Q: What does GW (G0W0@r2SCAN) give for LiSnN in P3m1 (start: r²SCAN)?
A: The calculated band-gap energy is 1.52 eV.